DFT results

HSE run on alpha-silver gallium oxide, boron at the gallium position (B_Ga), 1-in-7 replacement finished: calculated widest gap near the Fermi level = 1.847 eV, calculated gap between filled and empty levels = 1.847 eV [experimental value: undoped AgGaO2 (α, delafossite, R-3m): band gap 2.38 eV]
HSE run on GaAu₅Sc₆(010) surface (space group Cmmm), 21.4-Å-thick slab (remark: doubtful) finished: density of states within about 0.2 eV of the Fermi level = 0.453 states/eV per atom